Computed values

## MgTaRu2 (Fm-3m), Hf substituting for Ta, 12.5% Hf
LAK results
density of states within about 0.4 eV of the Fermi level: 0.754 states/eV per atom

## CuAl₇ (Fm-3m), Ag_Cu defect, 12.5% Ag doping
DFT-LDA results
remark: doubtful: the k-mesh, or the interpolation on it, may be too coarse
density of states within about 0.4 eV of the Fermi level: 0.366 states/eV per atom